At the DFT-PBEsol level, a neutral vacancy on the tin sublattice in a sheet of SnSSe (supercell of 36 atoms at an in-plane biaxial strain of +2.4%) (remark: doubtful) shows a work function of 4.95 eV.
According to DFT-PBEsol, a (110)-oriented surface of Mn₂IrGe (space group F4̄3m, cubic) (film thickness 6.2 Å) has a work function of 4.67 eV.
According to DFT-PBEsol, a (100)-oriented surface of PtPdGeSi (space group Pmn2₁, orthorhombic) (film thickness 8.9 Å) has a work function of 4.81 eV.
At the DFT-PBE level, a (100)-oriented surface of WMoGe₂Si₂ (space group C2/m, monoclinic) (film thickness 16.2 Å) shows a work function of 4.47 eV.
At the DFT (LDA) level, a (110)-oriented surface of InLiO (space group P4/mmm, tetragonal) (film thickness 6.2 Å) shows a work function of 4.12 eV.
According to DFT-PBE, the (001) surface of CrB-type NbB (space group Cmcm) (7.9 Å film) has a work function of 3.41 eV. In experiments on NbB (Cmcm), the work function is 3.58 eV (extrapolated to 0 K from linear high-temperature dependence).
According to DFT-PBEsol, a (010)-oriented surface of Nb₃CN₂ (space group Immm, orthorhombic) (film thickness 8.8 Å) has a work function of 3.42 eV.
According to revPBE, a (001)-oriented surface of manganese metal (space group P4₁32, cubic) (film thickness 7.4 Å) (remark: doubtful) has a work function of 4.29 eV. In experiments on Mn (I-43m), the work function is 4.08 eV (photoelectric).
According to DFT-PBE, substitutional iodine on the sulfur site (3-fold site) in a sheet of Bi₄S₃Te₃ (site fraction 1/6) (remark: doubtful) has a work function of 4.49 eV.
According to AM05, a (110)-oriented surface of HfTiGe₂Si₂ (space group F222, orthorhombic) (film thickness 8.7 Å) has a work function of 3.74 eV.
According to DFT-r2SCAN, a (112̄0)-oriented surface of MgZr (space group R3̄m, rhombohedral) (film thickness 6.1 Å) has a work function of 3.38 eV.
At the DFT (LDA) level, a 2D form of 1T-platinum diselenide (space group P3̄m1, trigonal) (3 layers thick) shows a work function of 4.95 eV.
According to DFT-r2SCAN, a (101̄0)-oriented surface of AuCuSb₂ (space group P3̄m1, trigonal) (film thickness 3.7 Å) has a work function of 4.08 eV.
At the DFT-PBEsol level, a thin film exposing the (001) face of cerium monotelluride (≈12-Å-thick layer) shows a work function of 3.12 eV.
According to DFT-PBE, a (010)-oriented surface of Pt₂GeSi (space group P2₁/m, monoclinic) (film thickness 3.7 Å) has a work function of 4.89 eV.
According to PBE+D3(BJ), a sheet of Nb2S3Te (space group Pmn21) (3 layers) (remark: doubtful) has a work function of 5.73 eV.
At the DFT-PBEsol level, a (100)-oriented surface of NaYBi (space group I4/mmm, tetragonal) (film thickness 9.6 Å) shows a work function of 3.32 eV.
According to RPBE, a thin film exposing the (100) face of SrAl₄ (≈9-Å-thick layer) has a work function of 3.65 eV.
At the RPBE level, a thin film exposing the (010) face of HfTiSi₂ (approximately 10 Å thick, indexed in the ordered unit cell, with Ta on the outermost Hf sites) shows a work function of 3.94 eV.
According to DFT-r2SCAN, a (101̄1)-oriented surface of 3R-calcium disilicide (film thickness 16.1 Å) has a work function of 3.94 eV.
At the DFT-PBE level, a (0001)-oriented surface of rhombohedral bismuth (film thickness 15.3 Å) shows a work function of 4.08 eV. Experiment gives Bi (R-3m) a work function of 4.23 eV (photoelectric).
At the DFT-PBE level, the (0001) surface of α-Zr (space group P63/mmc) (10.2 Å film) shows a work function of 4.17 eV. When Zr (P63/mmc) is measured, the work function is 3.9 eV (thermionic emission).
At the revPBE+D3(BJ) level, a (001)-oriented surface of NaCl-type gallium(III) nitride (film thickness 6.4 Å) shows a work function of 4.54 eV. In the lab, GaN (P63mc) shows a work function of 4.1 eV.
At the DFT-PBE level, the (110) surface of gamma-TiCu (space group P4/nmm) (4.4 Å film) shows a work function of 4.20 eV.
At the vdW-DF level, a (101̄0)-oriented surface of C14 YOs₂ (space group P6₃/mmc, hexagonal) (film thickness 13.6 Å) shows a work function of 2.54 eV.
At the DFT-PBE level, a (110)-oriented surface of VNbC₂ (space group P4/mmm, tetragonal) (film thickness 6.5 Å) shows a work function of 3.75 eV.
According to BLYP, a (001)-oriented surface of rock-salt scandium bismuthide (film thickness 8.9 Å) has a work function of 3.50 eV.
At the DFT (LDA) level, a thin film exposing the (101̄0) face of ruthenium metal (approx. thickness 9 Å, Pd instead of the outermost Ru) shows a work function of 5.34 eV.
At the DFT-PBE level, a (001)-oriented surface of RhSn (space group P2₁3, cubic) (film thickness 5.1 Å) shows a work function of 4.51 eV.
According to DFT-PBEsol, a (010)-oriented surface of AuAl (space group P2₁/m, monoclinic) (film thickness 8.7 Å) has a work function of 4.27 eV.
At the DFT-r2SCAN level, a (100)-oriented surface of AuCuSn₈ (space group C222, orthorhombic) (film thickness 13.3 Å) shows a work function of 4.33 eV.
According to DFT-PBE, a thin film exposing the (001) face of zirconium monocarbide (approx. thickness 12 Å, Ti instead of the outermost Zr) has a work function of 4.85 eV.